mercury telluride (HgTe) [F-43m] / AM05 / energy of formation: -0.2 eV per atom [lab value: formation enthalpy -33.9 kJ/mol (298 K)]